Crystal; Case; Functional; Remark; Result
bare Rh(111); "W atom (in F5W; bonded to 5 F, and to Rh of the surface) of the adsorbed product of the step WF6 → WF5* + F*, coverage 1.01 per nm²"; r2SCAN+rVV10; the product may have lower forms; "shortest W–F bond length 1.84 angstrom; longest W-F bond distance 1.96 angstrom; r(W_ads–Rh_surf) 2.32 angstrom; z − z(top heavy atom of the adsorbate-free surface) 2.5 angstrom"
bare Co(0001); "W atom (in F5W; bonded to 5 F, and to Co of the surface) of the adsorbed product of the step WF6 → WF5* + F*, coverage 1.19 per nm²"; r2SCAN+rVV10; the product may have lower forms; "shortest W–F bond length 1.85 angstrom; longest W-F bond distance 2.01 angstrom; r(W_ads–Co_surf) 2.24 angstrom; z − z(top heavy atom of the adsorbate-free surface) 2.1 angstrom"